Calculated properties

Sr3MgAl (Cmcm)
functional: r²SCAN
remark: metallic, and in good metals electrons carry most of the heat
B/G: 1.44
longitudinal wave speed cL: 3.77 km s⁻¹
S-wave velocity VS: 2.26 km s⁻¹
average acoustic velocity: 2.50 km s⁻¹
θ_Debye: 222 K
minimum lattice thermal conductivity: 0.41 W/m-K